Computed values

Calculations on a (100)-oriented film of SnNi2Y2 (about 7 Å thick (on the ordered crystal's own axes), with Pt for the outermost Ni) with PBEsol yield a mean nearest-neighbor separation of 2.700 Å, a thickness between the outermost atoms of 5.979 Å and a nearest-neighbour distance from a substitution site to the rest of the slab of 2.613 Å.